Simulation summary

GeNiPdSi(1 0 0) surface (No. 31), thickness t = 7.0 Å by rSCAN -> E_vac − EF 4.68 eV
SiGe (R-3m), (10-10) surface, 5.7 Å film, hydrogen-capped by HSE06@PBE -> CBM depth below vacuum 3.02 eV
aluminum antimonide (AlSb) (No. 216) by r2SCAN -> frequency of the highest optical mode at Γ in the computed cell 343.2 cm-1
lanthanum aluminate (LaAlO3) (No. 140), neutral missing Al atom (V_Al), periodic cell with 40 atoms by PBE -> net μ_spin per cell 3 Bohr magnetons, largest on-site spin moment 0.203 Bohr magnetons
intermetallic TaMo(0 1 0) surface (No. 65), thickness t = 6.9 Å by PBEsol -> γ_surf 2.89 J/m^2
HfS2, sheet by PBE -> CBM depth below vacuum 5.11 eV
hexagonal GST (No. 164), Pb substitutional on Sb (Pb_Sb), 1 out of 8 by rVV10 -> lattice parameter a 4.333 angstrom, c 17.46 angstrom, average bond length at the dopant site (6 nearest neighbors) 3.232 angstrom, ΔV/V (per-atom volumes) -0.034 %
sodium iodide (NaI) (No. 225), (1 1 0) surface plane, thickness t = 9.0 Å by PBEsol -> γ_surf 0.22 J/m^2
HfTiSe4 (Pc) by MACE-MPA-0 (machine-learned potential) -> E_form -1.03 eV/atom
silicon carbide (SiC) (No. 8), Ga substitutional on Si (Ga_Si) (site 5 of 5), 1 out of 15 by r2SCAN -> N(E) within ~0.4 eV of EF 0.053 states/eV per atom
CsCl-type RbI (Pm-3m), (110) surface, 18.5 Å film by PBE+D4 -> VBM depth below vacuum 4.94 eV; vs measured: RbI (Fm-3m): ionisation energy 7.3 eV (photoemission threshold)
scandium vanadium silicide (ScVSi2) (No. 31) by PBE -> average volume per atom 15.5 Å^3/atom
GaP (R-3m), (11-20) surface, 5.8 Å film by PBE -> γ_surf 0.84 J/m^2; vs measured: GaP (F-43m): surface energy 2 J/m² (single crystal, (111) face, indentation bend fracture)
InGa3Al2N6 (P3m1) by WC -> computed largest spacing between adjacent energy levels near the Fermi level 0.931 eV, computed highest occupied to lowest unoccupied eigenvalue gap 0.931 eV
chromium disulfide (CrS2) (No. 122), (1 1 0) surface plane, thickness t = 5.4 Å by LDA -> N(E) within ~0.2 eV of EF 0.627 states/eV per atom, DOS spin polarization near EF 71.92 %, largest on-site spin moment 2.871 Bohr magnetons
N2OSiTi (No. 9), neutral missing O atom (V_O), periodic cell with 40 atoms by PBEsol -> average outward displacement of the defect's nearest neighbors -0.217 angstrom, largest displacement of a host atom 0.287 angstrom
AlIn2P2Sb(11-20) surface (No. 164), thickness t = 7.6 Å by r2SCAN (remark: doubtful) -> N(E) within ~0.2 eV of EF 0.222 states/eV per atom
As5PSi6, sheet by PBE+D3(BJ) (remark: doubtful: it includes the strain energy of another functional's geometry) -> alloy formation energy referenced to the corresponding SiP and SiAs sheets 2.963 meV atom⁻¹
CNVW (No. 160) by PBEsol -> lattice parameter a 3.011 angstrom, c 14.71 angstrom
intermetallic RuIrCo (No. 44) by PBE -> total magnetic moment per atom 0.27 Bohr magnetons per atom
rock-salt ZrN (Fm-3m), (001) surface, 18.2 Å film by SevenNet-0 (machine-learned potential) -> γ_surf 1.07 J/m^2
intermetallic W3Ag(1 1 1) surface (No. 221), thickness t = 4.6 Å by PET-OMat-S (machine-learned potential) -> γ_surf 2.08 J/m^2
Ge2SbScSe5 (No. 156) by rev-vdW-DF2 -> lattice parameter a 3.954 angstrom, c 15.95 angstrom, density 5.434 g/cm3, average nearest-neighbour interatomic distance 2.737 angstrom, average interlayer spacing 15.95 angstrom
LuScAl2O6 (P-3m1) by PBE -> lattice parameter a 3.321 angstrom, c 11.62 angstrom, density 5.536 g/cm3, average nearest-neighbour interatomic distance 1.937 angstrom, mean interatomic distance between lutetium and its 6 nearest neighbouring atoms 2.211 angstrom